ordered Hf0.5Zr0.5O2 (space group Pc, monoclinic), strontium–tantalum complex (Sr_Hf–Ta_Hf), polar orthorhombic phase, Hf and Zr in alternate (001) planes, charge 0, spin 1/2, about C1 symmetry, nucleus: Hf with 7 O at 2.03 to 2.26 Å, 2.08 Å from the atom with the most spin
functional: DD-PBE0 on HSE06 geometries
remark: this charge is never the stable one; the isotropic part lacks core polarization
isotropic component of the ¹⁷⁷Hf hyperfine tensor: -24.4 MHz
axial part (A∥ − A_iso)/2 of the ¹⁷⁷Hf hyperfine tensor: -0.81 MHz

hafnon (hafnium(IV) silicate), aluminum–phosphorus complex (Al_Si–P_Si), charge -1, spin 1/2, about C1 symmetry, nucleus: Hf with 8 O at 2.10 to 2.27 Å, 3.49 Å from the atom with the most spin
functional: r2SCAN on HSE06 geometries
remark: this charge is never the stable one; the isotropic part lacks core polarization
isotropic component of the ¹⁷⁷Hf hyperfine tensor: -8.54 MHz
axial part (A∥ − A_iso)/2 of the ¹⁷⁷Hf hyperfine tensor: 0.34 MHz

m-hafnium(IV) oxide, fluorine–scandium complex (F_O–Sc_Hf), charge -1, spin 1/2, on the O site with 3 Hf at a mean 2.08 Å, about C1 symmetry, nucleus: Hf with 7 O at 2.05 to 2.24 Å, 3.39 Å from the atom with the most spin
functional: DD-PBE0 on HSE06 geometries
remark: hardly checked against measurements for such a metal; the orbital term is left out, and may be large; the isotropic part lacks core polarization
isotropic component of the ¹⁷⁷Hf hyperfine tensor: 19.7 MHz
axial part (A∥ − A_iso)/2 of the ¹⁷⁷Hf hyperfine tensor: -1.02 MHz